Computed values

When an O vacancy near the interface of monoclinic HfO2(001) on amorphous SiO2 (z = 0.6 Å into a-SiO2 (z = 0 at interface 2), bonding neighbors: 1 Hf, 1 Si) is calculated with HSE06 hybrid DFT (remark: one site in one model; not converged with the cell's size; this method missed its lab check), the effective correlation energy U (charge +1) is -0.95 eV.
We ran TASK on an O vacancy near the interface of SiO2 on polar 4H-SiC surfaces (0.7 Å into the amorphous SiO2 from interface 2, the C face, (000-1), of 4H-SiC against SiO2, at a site bonded to 1 C + 1 Si) (remark: one site in one model; the same calculation in HSE06 missed its lab check) and found that its effective correlation energy U (charge 0) is 4.29 eV.
We ran HISS on an O vacancy near the interface of amorphous HfO2 on amorphous InGaZn4O7 (0.9 Å into the amorphous InGaZn4O7 from interface 2, at a site bonded to 1 Hf + 1 In + 2 Zn) (remark: one site in one model; a nearby site is lower; a lower state of another sort isn't counted; not converged with the cell's size; a lower structure may be missing; the same calculation in HSE06 missed its lab check) and found that its effective correlation energy U (charge +1) is 0.14 eV.
We ran HISS on interstitial O in amorphous In-Ga-Zn oxide (In:Ga:Zn = 5:1:3) (at a site where it rests at charge 0 as a peroxide ion, with O bonded to Zn at 2.02 Å, Zn at 2.10 Å, In at 2.23 Å, and O bonded to Zn at 2.00 Å, In at 2.31 Å) (remark: a learned potential made the glass; not checked against measurements, and a related check on crystals missed; a single hole may be bound too weakly; one site in one model) and found that its effective correlation energy U is -0.44 eV.
When interstitial H near the interface of SiO2 on Si(111) (9.0 Å into the Si from interface 2, bonded to 2 Si at charge +1, bonded to 1 Si at charge -1) is calculated with HISS (remark: one site in one model; the same calculation in HSE06 missed its lab check), the effective correlation energy U (charge 0) is -0.33 eV.
We ran TASK on interstitial H near the Si0.75Ge0.25/Si(001) heterointerface, Si0.75Ge0.25 coherent with the Si substrate (6.8 Å into Si from interface 1, 2 Si bonds at q = +1, 1 Si bonds at q = -1) (remark: one site in one model; the same calculation in HSE06 missed its lab check) and found that its effective correlation energy U (charge 0) is -0.17 eV.
When a Si dangling bond (backed by two N and one O) near the interface of SiO2 on Si3N4 (0.7 Å into the a-Si3N4 from interface 2) is calculated with HSE06 hybrid DFT (remark: one site in one model; its depth differs with its charge; this method missed its lab check), the effective correlation energy U (charge 0) is 0.33 eV.
When N on O's site in amorphous In-Ga-Zn oxide (In:Ga:Zn = 3:1:2) (at an O site originally bonded to Ga at 1.88 Å, Zn at 2.01 Å, In at 2.10 Å, In at 2.16 Å) is calculated with HISS (remark: a learned potential made the glass; not checked against measurements, and a related check on crystals missed; a single hole may be bound too weakly; one site in one model; may include the glass's own relaxation), the effective correlation energy U is -1.58 eV.
We ran HSE06 (relaxed in HSE06) on self-trapped holes (a peroxide at charge +2) in amorphous InGaZnO4 of low density (4.75 g/cm³) (on atoms within a few Å of an O site at the top of the valence band, originally bonded to Ga at 1.85 Å, Zn at 1.99 Å, In at 2.07 Å) (remark: a learned potential made the glass; not checked against measurements, and a related check on crystals missed; one site in one model) and found that its effective correlation energy U is -0.48 eV.
We ran HSE06 hybrid DFT on N on O's site in amorphous In-Ga oxide (In:Ga = 2:1) (mean over 3 sites with 1 In + 2 Ga around the replaced O) (remark: a learned potential made the glass; not checked against measurements, and a related check on crystals missed; a single hole may be bound too weakly) and found that its effective correlation energy U is -0.54 eV.
When N occupying the oxygen site in amorphous 1:4:1 In-Ga-Zn oxide (O site originally coordinated by two Ga at 1.82 and 1.83 Å and one Zn at 2.02 Å) is calculated with HSE06 hybrid DFT (remark: a learned potential made the glass; not checked against measurements, and a related check on crystals missed; a single hole may be bound too weakly; one site in one model; includes a lasting rearrangement of the glass), the effective correlation energy U is 0.75 eV.
When O at an interstitial site in amorphous In-Ga-Zn oxide (In:Ga:Zn = 2:3:1 at. ratio) (at a site where it rests at charge 0 as a peroxide ion, with O bonded to Ga at 1.93 Å, In at 2.18 Å, In at 2.41 Å, and O bonded to Ga at 2.04 Å, Ga at 2.25 Å) is calculated with HISS (remark: a learned potential made the glass; not checked against measurements, and a related check on crystals missed; a single hole may be bound too weakly; one site in one model), the effective correlation energy U is -0.68 eV.